[optB88-vdW//r2SCAN+rVV10] amorphous SiO2 with 4.1 OH/nm², reaction [C4H6O2]H* + RuO4 → [C4H6O2]ORuO2(OH)* at a full inhibitor layer of butanoic acid (bound by nPrCOOH + OH* → C4H7O2* + H2O; 3.4 per nm²), less one molecule per cell,, 1.45 nm² surface unit cell (remark: not checked against measurements; one patch of a glass that a learned potential made; the slab has a lower form): transition-state energy relative to the separated reactants = 0.57 eV, barrier height measured from the adsorbed state = 1.15 eV, adsorbed-product state energy with respect to the isolated reactants = -0.82 eV